DFT results

BEEF-vdW predicts that N on the O site (N<sub>O</sub>) (site 4 of 8) in HfTa<sub>2</sub>TiO<sub>8</sub> (space group Cm) (1 in 24) has a D(E) averaged from about 0.4 eV below to about 0.4 eV above E<sub>F</sub> of 0.253 states/eV per atom.

r2SCAN meta-GGA gives Mg<sub>2</sub>Zr<sub>2</sub>Zn(101) (space group I4/mmm) (9.3 Å film) a D(E) averaged from about 0.2 eV below to about 0.2 eV above E<sub>F</sub> of 0.886 states/eV per atom.

HSE06 hybrid DFT predicts that Bi on the Au site (Bi<sub>Au</sub>) (6-fold site) in Ni<sub>3</sub>Au<sub>3</sub>Te<sub>8</sub> (space group R-3m) (1 in 6) has a D(E) averaged from about 0.4 eV below to about 0.4 eV above E<sub>F</sub> of 0.443 states/eV per atom.

Experimentally, bulk ZnO (adamantine, P63mc) has a band gap of 3.3 eV (300 K). HSE06 hybrid DFT predicts that a (110)-oriented surface of zinc monoxide (ZnO) (space group I4cm) (4.5 Å film) has a computed E<sub>g</sub> (direct) of 2.784 eV.

HSE06 hybrid DFT gives a neutral Ti vacancy (site 1 of 2) in ZrTi2GeO8 (space group Cmm2) (48-atom cell) a computed largest energy gap near the Fermi level of 1.757 eV, a computed energy of the lowest unoccupied state relative to the highest occupied state of 0.280 eV, a net spin magnetisation per cell of 2 μ_B and a maximum atom-resolved spin moment of 0.773 μ_B.

PET-OMat-S (machine-learned potential) predicts that Ba<sub>2</sub>Mn<sub>2</sub>AlIn<sub>5</sub> (space group I4/mmm) (remark: not the ground state) has a polycrystalline shear wave velocity of 2.284 km/s and a θ<sub>D</sub> from elastic constants of 253.4 K.

r2SCAN meta-GGA gives the neutral Zr vacancy (V<sub>Zr</sub>) (site 3 of 3) in Zr<sub>3</sub>TiAs<sub>4</sub> (space group P3m1) (32-atom cell) a D(E) averaged from about 0.4 eV below to about 0.4 eV above E<sub>F</sub> of 0.428 states/eV per atom.

HSE06 hybrid DFT predicts that As on the S site (As<sub>S</sub>) in Pb<sub>4</sub>SnSSe<sub>4</sub> (space group R3m) (1 in 4) has a computed largest energy gap near the Fermi level of 0.257 eV and a computed energy of the lowest unoccupied state relative to the highest occupied state of 0.000 eV.

HSE06 hybrid DFT predicts that Y<sub>5</sub>ZrN<sub>6</sub> (space group C2/m) has a computed band gap E<sub>g</sub> of 0.00 eV.

mBEEF predicts that the (100) surface of NaAuI3 (space group C2/m) (11.0 Å film) has an electron affinity (EA) of 5.36 eV.

MACE-MPA-0 (machine-learned potential) gives Zr<sub>3</sub>PdAu<sub>2</sub>Zn<sub>3</sub>(10-10) (space group P-62m) (6.4 Å film) a surface energy of 1.65 J m-2.

rMS-RPBEl gives a sheet of ZrSnS3Se (space group Pmn21) (3 layers) (remark: doubtful) an electron affinity (EA) of 5.89 eV.

HISS predicts that the neutral Te vacancy (V<sub>Te</sub>) (site 1 of 8) in Cd<sub>3</sub>Zn<sub>5</sub>Te<sub>8</sub> (space group R3m) (48-atom cell) has a computed largest energy gap near the Fermi level of 2.021 eV and a computed energy of the lowest unoccupied state relative to the highest occupied state of 2.021 eV.

DFT (PBEsol) gives Mn substituting for Ru (16-fold site) in Cr9Ru4 (space group R-3m) (1 in 16) a D(E) averaged from about 0.4 eV below to about 0.4 eV above E<sub>F</sub> of 1.102 states/eV per atom, a spin polarisation in the vicinity of the Fermi level of -1.81 %, a net spin magnetisation per cell of 1.156 μ_B and a maximum atom-resolved spin moment of 2.081 μ_B.

DFT (PBEsol) gives the neutral Cu vacancy (V<sub>Cu</sub>) (next to 5 Al and 3 Ni) in Pt<sub>2</sub>NiCu<sub>2</sub>Al<sub>7</sub> (space group Cm) (36-atom cell, from the pure elements) (remark: doubtful) a ΔE<sub>f</sub> of 0.52 eV.

SOGGA gives Ga on the B site (Ga<sub>B</sub>) in magnesium boronitride (Mg<sub>3</sub>BN<sub>3</sub>) (space group P4/mmm) (1 in 8) a ΔE<sub>sub</sub> of 2.89 eV.

PET-OMat-S (machine-learned potential) predicts that a neutral Al vacancy (site 1 of 3) in Ca2YAl9 (space group R-3m) (48-atom cell, from the pure elements) has a ΔE<sub>f</sub> of 1.31 eV.

r2SCAN+D3(BJ)-ATM gives Ti<sub>3</sub>AgS<sub>6</sub>(11-20) (space group R-3) (8.8 Å film) a surface energy of 0.68 J m-2.

vdW-DF3-opt2 gives the (110) surface of K3Sb2 (space group C2/c) (6.4 Å film) a vacuum work function of 2.02 eV.

HSE06 hybrid DFT gives the (001) surface of Sc3Zn4Al2 (space group C2/m) (7.3 Å film) (remark: doubtful: it includes the strain energy of another functional's geometry) a surface energy of 1.29 J m-2.

HSE06 hybrid DFT predicts that a neutral interstitial H atom (H<sub>i</sub>) in La<sub>6</sub>CO<sub>5</sub> (space group C2/m) (36-atom cell) has a D(E) averaged from about 0.4 eV below to about 0.4 eV above E<sub>F</sub> of 0.274 states/eV per atom.

HSE06 hybrid DFT predicts that Ti<sub>4</sub>MoCo<sub>3</sub> (space group P4/mmm) has a computed band gap E<sub>g</sub> of 0.00 eV.

HSE06 hybrid DFT gives V<sub>3</sub>WCr(001) (space group C2/m) (5.8 Å film) a D(E) averaged from about 0.2 eV below to about 0.2 eV above E<sub>F</sub> of 0.565 states/eV per atom.

DFT (PBEsol) gives MgCd3TeSe3 (space group R3m) a conduction-band effective mass of 0.09 m_e.